First-principles data

transition-state theory on r2SCAN+rVV10 gives the reaction O-H* + O-Al(OMe)2* → (O)2Al(OMe)* + MeOH (later ligand exchange; following O-H* + Al(OMe)3 → O-Al(OMe)2* + MeOH; the grafted Al is bonded to one O and two OH of the surface) on hydroxylated α-Al₂O₃(0001) surface with 15.3 nm⁻² of bridging OH (slab area 1.37 nm² per cell) (remark: this method missed its lab check on barriers; the products lie above the transition state) a log_10 of the elementary rate constant k in s⁻¹ for passage over the barrier at T = 100 °C of 9.2, a log_10 of the elementary rate constant k in s⁻¹ for passage over the barrier at T = 200 °C of 10.1, a log_10 of the elementary rate constant k in s⁻¹ for passage over the barrier at T = 300 °C of 10.6 and a log_10 of the elementary rate constant k in s⁻¹ for passage over the barrier at T = 400 °C of 11.0. r2SCAN on PBEsol geometries gives randomly placed Ir atoms on Ta sites in Ta in Im-3m (12.0 per 100 lattice sites) a Fermi-level DOS per atom of 0.80 states/(eV atom). HSE06 (partly with r2SCAN force constants) + T-matrix and Boltzmann transport predicts that the Bᵢ defect in zinc-blende GaAs (defects of charge -1 at 1 × 10²⁰ cm⁻³, no scattering by free electrons or holes) (remark: the same calculation in r2SCAN missed its lab check on dopants that give free carriers; the defect's scattering is probably a little low; from a small supercell, whose images affect the defect strongly) has a lattice contribution to the thermal conductivity at 200 K of 21.7 W/(m·K), a lattice contribution to the thermal conductivity at 400 K of 13.7 W/(m·K) and a lattice contribution to the thermal conductivity at 600 K of 10.4 W/(m·K). HSE06 gives V_O+N near the a-Al₂O₃/ZnO(112̄0) interface (d_int = 0.5 Å (in a-Al₂O₃, from interface #1)) (remark: one site in one model; the defect moves or rebonds away from this site) a total spin moment in charge state +5 of 0.00 μB, a shortest bond length of the N atom, to O, charge state +5 of 1.216 Å and an IAO partial charge on N (charge state +5) of 0.37 e. transition-state theory on HSE06-D3(BJ)//r2SCAN+rVV10 with a ωB97M-V cluster correction gives the reaction O-GeMe3* + H → O-GeMe2* + CH4 (ligand's removal by a hydrogen atom; following O-H* + GeMe4 → O-GeMe3* + CH4; the grafted Ge is bonded to one O of the surface) on α-cristobalite SiO2(101) with 4.9 single silanols per nm² (1.63 nm² cell) (remark: not checked against measurements) a lg(r/s⁻¹) per vacant site for reaction from the gas phase at 100 °C and 1 Torr of -7.4, a lg(r/s⁻¹) per vacant site for reaction from the gas phase at 200 °C and 1 Torr of -4.8, a lg(r/s⁻¹) per vacant site for reaction from the gas phase at 300 °C and 1 Torr of -3.1 and a lg(r/s⁻¹) per vacant site for reaction from the gas phase at 400 °C and 1 Torr of -1.9. PW6B95-D3(BJ)//ωB97X-D3(BJ) gives the gas-phase ligand exchange MoI4 + SiH3N(CH3)2 → Mo(N(CH3)2)I3 + SiH3I (remark: not checked against measurements) an enthalpy of reaction at 298 K of -3.6 kJ mol⁻¹. r2SCAN gives Ar trapped at a vacancy of Ta in trigonal Ta₂N in P3̄1m (4 N and 5 Ta around the argon atom) (remark: rough, from a coarse k-mesh) a V_rel of 5.6 Å³. r2SCAN ΔSCF on r2SCAN+rVV10 geometries gives a surface O atom (bonded to H and 2 Zn; donating an H bond to O; 0.2 Å above the adsorbate-free surface's top heavy atom; one of 2 alike) beside the adsorbed product of the step O-InMe(dmp)* + H2O → O-In(OH)(dmp)* + CH4 (earlier: InMe2(dmp) binds at O-H and loses Me as CH4; dmp = 3-dimethylaminopropyl) on hydroxylated wurtzite ZnO(0001) (5.6 bridging OH/nm²) (θ = 0.92 nm⁻²) (remark: its lab check passed, but had no case like this; the slab has an unscreened polarization field; the product may have lower forms) a relaxation contribution to the O 1s chemical shift with respect to the substrate peak of 0.90 eV. r2SCAN gives F trapped at a vacancy of B in TiB2 in P6/mmm (F next to 3 Ti and 4 B) a closest F-Ti contact of 1.95 Å, a closest F-B contact of 2.22 Å and a F–vacancy distance (vacancy on the nearest ideal B site) of 1.00 Å. r2SCAN-D4/SMD//B3LYP-D4 predicts that the aqueous process that converts H₂O + Ga(OH)₂(NHGaF₂(H₂O))(H₂O) to Ga(OH)₂(NH₂)(H₂O) + GaF₂(OH)(H₂O) (undissociated solutes at 1 mol L⁻¹ in pure water, no explicit solvent molecules) (remark: checked against only a few measurements) has a Gibbs free energy change for the reaction at 25 °C of -1.1 kJ mol⁻¹. RPBE on r2SCAN geometries gives the Ga_Nb defect in trigonal Nb₂N in P3̄1m (remark: not checked against measurements) a Ga impurity formation energy, referenced to bulk Ga and bulk Nb of 2.17 eV. r2SCAN on HSE06 geometries predicts that the F_C-Ga_Si associate in 4H-SiC (4H polytype, charge +1, spin 1/2, on the hexagonal site of Si and the quasi-cubic site of C, about C1 symmetry, nucleus: C with 4 Si at 1.88 to 1.89 Å, 4.59 Å from the atom with the most spin) (remark: this charge is never the stable one; in a test radical the isotropic part was over 25% off the all-electron value) has an A_iso(¹³C) of 17.1 MHz and a b(¹³C) (where A∥ = a + 2b) of 1.35 MHz. ωB97X-D3(BJ) predicts that the gas-phase reaction MoBr₄ + HCl → MoBr₃Cl + HBr has a length of the first reactant's molybdenum–bromine bond undergoing reaction of 2.36 Å, a Mayer bond order (MBO) of the reactive Mo–Br bond in the first reactant of 1.17, a net charge on the Mo atom in reactant 1 by Hirshfeld partitioning of 0.49 e, a H–Cl bond length (reacting bond, second reactant) of 1.28 Å and a H–Cl Mayer bond order in the second reactant (reacting bond) of 0.99. PBEsol + non-self-consistent spin-orbit coupling on rescaled r2SCAN geometries gives a free-standing 1.05 nm diameter [10-10] nanowire of Re in P63/mmc (28 atoms per repeat) (remark: functionals differ widely on its moments) a Fermi-level DOS per atom of 1.02 states/(eV atom). r2SCAN+rVV10 predicts that a wurtzite-phase Al₀.₆₇Sc₀.₃₃N(0001) layer between two palladium (110) contacts held at the same potential (8-cation-layer monodomain film, zigzag-chain ordering of the minority cation, abrupt interfaces, face-centered cubic palladium strained to match) (remark: not checked against measurements) has a bulk ⟨Δz⟩ (mean out-of-plane polar cation–anion offset) of 0.50 Å. LAK ΔSCF on r2SCAN geometries gives a Hf atom (bonded to 6 O at 1.97 to 2.48 Å and 1 N at 2.54 Å; bonded to the added O; 2.6 Å into the monoclinic HfO2(010) from the electrode's outer plane) at interstitial O (4.1 Å into the monoclinic HfO2(010) from the electrode's outer plane) in a stack of monoclinic HfO2(010) between TiN(001) electrodes (remark: atoms' shifts narrowly missed their lab check; one small model of the interface; the stack has a lower, rebuilt form; includes a wider rearrangement of the stack; atoms move off their sites; a final state screened by an electron from the metal, up to 1 eV under the poorly screened one; the oxide's binding energies are probably too high) a Hf 4f chemical shift with respect to HfF₄ vapour (solid's binding energy from the Fermi level, vapour's from the vacuum level) of -8.25 eV.